Task: estimate the PBEsol result for the band of the O-H stretch of weakly hydrogen-bonded OH bonded to Si (2 modes per cell) at the reacting site after the step In-O-H* + HfCl4 → In-O-HfCl3* + HCl (earlier: InMe3 binds at O-H and loses Me as CH4, then H2O replaces the grafted group's Me with OH, releasing CH4 (twice)) on (101) surface of α-cristobalite SiO2 with 4.9 Q³ silanols/nm² (in-plane cell area of 1.6 nm²) (remark: such values missed their lab check in r2SCAN+rVV10; another conformer than in r2SCAN+rVV10; the product may have lower forms).
Answer: harmonic wavenumber (intensity-weighted mean) 3498 cm-1